Simulation summary

## zinc-blende-type AlN alloyed with Li and Ta at cation fractions of 12.5% and 12.5%, respectively, fully relaxed, single Al36Li6Ta6N48 SQS
HSE06 on r²SCAN+rVV10 geometries results
remark: not checked against measurements
valence band offset relative to the wurtzite phase (anion-aligned): -0.53 eV
conduction-band offset relative to the wurtzite phase, aligned at the anions: 0.22 eV

## Li+Hf co-substituted rocksalt AlN (cation-site fractions: 8.33% Li, 16.7% Hf), fully relaxed, single Al36Hf8Li4N48 SQS
HSE06 on r²SCAN+rVV10 geometries results
remark: not checked against measurements
valence band offset relative to the wurtzite phase (anion-aligned): -0.33 eV
conduction-band offset relative to the wurtzite phase, aligned at the anions: -0.32 eV

## AlN in the zinc blende structure with silicon occupying 4.17% of the cation sites and carbon 4.17% of the anion sites, fully relaxed, single Al46Si2C2N46 SQS
HSE06 on r²SCAN+rVV10 geometries results
remark: not checked against measurements
valence band offset relative to the wurtzite phase (anion-aligned): 0.01 eV
conduction-band offset relative to the wurtzite phase, aligned at the anions: -1.40 eV

## AlN in the layered hexagonal phase constrained to stay flat, with P replacing 2.08% of the anions, no external stress, supercell composition Al48PN47
HSE06 on r²SCAN+rVV10 geometries results
remark: not checked against measurements
valence band offset relative to the wurtzite phase (anion-aligned): 0.68 eV
conduction-band offset relative to the wurtzite phase, aligned at the anions: 0.31 eV